We ran RPBE//rev-vdW-DF2 on the reaction HCOOH* → HCO* + OH* on Ir(111) precovered with 1.9 hfac per nm² (1.61 nm² cell, hfac: hexafluoroacetylacetonate) (remark: the layer rearranges into a higher form than its reference, and a lower one may exist) and found that its activation energy of the reverse reaction from the separately adsorbed products is 0.50 eV.
When the reaction SiH3CH3* → CH3* + SiH3* on Ru/Si-terminated CsCl-type RuSi(110) precovered with 2.1 tmm per nm² (0.97 nm² cell, tmm: trimethylenemethane) is calculated with r2SCAN+rVV10//rev-vdW-DF2 (remark: the same calculation in rev-vdW-DF2 missed its lab check on clean surfaces' barriers; the surface itself rearranges), the activation energy of the reverse reaction from the separately adsorbed products is 1.74 eV, the E<sub>TS</sub> − E(gas-phase reactant) is 0.46 eV and the TS energy shift, covered minus clean surface, gas-referenced is 0.86 eV.
When the reaction Ru(Cp)* → Ru(cyclo[CCHCHCHCH])* + H* on Ru(0001) precovered with 3.9 O per nm² (1.02 nm² cell) is calculated with rev-vdW-DF2 (remark: this method missed its lab check on clean surfaces' barriers; an adsorbate's ring lies on the surface, and has nearly left its metal), the activation energy of the reverse reaction from the separately adsorbed products is 0.42 eV.
When the reaction Mo(N(CH<sub>3</sub>)<sub>2</sub>)4* → Mo(N(CH<sub>3</sub>)<sub>2</sub>)3* + N(CH<sub>3</sub>)<sub>2</sub>* on Mo(321) precovered with 7.2 C per nm² (1.67 nm² cell) is calculated with rev-vdW-DF2 (remark: this method missed its lab check on clean surfaces' barriers; the surface itself rearranges), the activation energy of the reverse reaction from the separately adsorbed products is 3.03 eV and the E<sub>TS</sub> − E(gas-phase reactant) is -4.39 eV.
When the reaction Rh(hfac)(CO)2* → Rh(CO)2* + hfac* on Rh(111) precovered with 2.5 I per nm² (1.57 nm² cell, hfac: hexafluoroacetylacetonate) is calculated with optB88-vdW//rev-vdW-DF2 (remark: the same calculation in rev-vdW-DF2 missed its lab check on clean surfaces' barriers; a ligand is bound by another atom than usual; the barrier may be too high, as the path starts above the reactants' lowest state), the activation energy of the reverse reaction from the separately adsorbed products is 0.98 eV.